Calculated properties

Crystal; Space group; Case; Method; Remark; Result; experimental value
ScHfNi4Al2; P-6m2; -; WC; -; formation enthalpy -0.63 eV/atom; -
AgF4Pd; C2/m; -; SCAN+rVV10; -; formation enthalpy -1.39 eV/atom; -
LiLuS2; R-3m; -4.5% (0001) biaxial strain; LDA; -; V/N 16.9 Å3/atom; -
TaZn2; Fd-3m; -; GGA-PBEsol; -; calculated band gap 0.00 eV; -
GeInP; R3m; keeping the NaGeP lattice; TPSS; -; "DOS near E_F (about ±0.2 eV) 0.334 states/eV per atom; mean magnitude of the group velocity on the Fermi surface 8.106 10⁵ m/s"; -
C6H12O2; P-1; -; rev-vdW-DF2; -; calculated band gap 5.26 eV; -
C6H16B2Cl4N2; P-1; -; HSE06+D3; -; "lattice constant a 6.413 Å; b 6.937 Å; lattice parameter c 7.849 Å; calculated density 1.556 g/cm^3; mean nearest-neighbor separation 1.247 Å; shortest C nearest-neighbour distance 1.083 Å"; -
ordered Zr0.5Ti0.5N; C2; biaxially strained by -4.5% in the (010) plane, cell otherwise fixed; GGA-PBEsol; -; "DOS near E_F (about ±0.4 eV) 0.345 states/eV per atom; E(ε) − E(0) 99.68 meV per atom; mean in-plane stress σ_∥ (positive = tensile) -37.33 GPa"; -
Al5FeY3; P-62m; -; SevenNet-l3i5 (machine-learned potential); not the ground state; "Voigt–Reuss–Hill shear modulus 32.84 GPa; VRH Young's modulus 85.14 GPa; elastic tensor component C11 100.5 GPa; elastic tensor component C12 50.33 GPa; elastic tensor component C13 53.48 GPa; elastic tensor component C33 112.2 GPa"; -
post-perovskite Fe2O3; Cmcm; -1.6% (001) biaxial strain; r²SCAN; -; magnetization M 1.97 μB per atom; unstrained Fe2O3 (maghemite (γ)): saturation moment per atom 0.472 μB (0 K)
Ni5Ru4; I4/mmm; keeping the Ru4Ir5 lattice; HSE; -; magnetization M 1.50 μB per atom; -
MgGeAs2; I-42d; at 1 GPa; HSE; -; calculated band gap 1.64 eV; -
CNVW; P3m1; uniaxially strained by +0.8% along [1-100]; GGA-PBEsol; -; "DOS near E_F (about ±0.2 eV) 0.549 states/eV per atom; E(ε) − E(0) 0.787 meV per atom; axial stress under uniaxial loading (tensile positive) 3.232 GPa"; -
Al3Ti5; Cmmm; -; HSE; -; formation enthalpy -0.32 eV/atom; -
F6TiY; Fm-3m; -0.5% (110) biaxial strain; r²SCAN; -; highest spin moment of any atom 0.900 μ_B; -
BaAlBr6; Fm-3m; -; GGA-PBEsol; -; DOS near E_F (about ±0.2 eV) 1.292 states/eV per atom; -